Computed values

r2SCAN with HSE06 band edges predicts that Co on Er's site in KErO2 in R-3m (in the growth that favours it most) (remark: further charges may be stable) has a formation energy (charge +3, Fermi level at VBM) of -0.62 eV, a formation energy (charge +2, Fermi level at VBM) of -0.54 eV, a formation energy (charge +1, Fermi level at VBM) of 0.26 eV, a formation energy (charge 0, Fermi level at VBM) of 1.59 eV, a formation energy (charge -1, Fermi level at VBM) of 3.88 eV and a formation energy (charge -2, Fermi level at VBM) of 8.42 eV.
r2SCAN with HSE06 band edges predicts that Co on Mo's site in Y2Mo4O15 in P21/c (site 4e at 0.12 0.1 0.16, in the growth that favours it most) has a formation energy (charge -3, Fermi level at VBM) of 14.57 eV.
r2SCAN with HSE06 band edges gives Pt vacancy in MgPt3O6 in Cmmm (site 2b at 0.5 0 0, in equilibrium with the phases into which the crystal would decompose) (remark: further charges may be stable) a formation energy (charge 0, Fermi level at VBM) of 2.42 eV, a formation energy (charge -1, Fermi level at VBM) of 2.47 eV and a formation energy (charge -2, Fermi level at VBM) of 2.70 eV.
r2SCAN with HSE06 band edges gives interstitial H in α-BaZn2As2 in Pnma (in the growth that favours it most) a formation energy (charge +1, Fermi level at VBM) of 1.46 eV and a formation energy (charge -1, Fermi level at VBM) of 1.94 eV.